F4 Ga1 Li1 [Cmmm, #65], no spin
functional: r2SCAN
mean atomic volume: 10 Å^3/atom

La2 Mg1 [P-62m, #189]
functional: r2SCAN
density: 5.09 g/cm3
cohesive energy per atom: 3.23 eV/atom
DOS at E_F: 0.984 per eV per atom

BaCuSn2 [Cmcm]
functional: r2SCAN
α_sol (flat surface): 47 %
plasmonic quality factor −ε_1/ε_2 at 633 nm: 0.00
reflectance at 633 nm: 49 %
visible light transmission (VLT) at 10 nm film thickness: 32 %

Al1 S1 Si1 [R-3m, #166]
functional: HSE06+D3
net magnetic moment μ: 0.0 μB/atom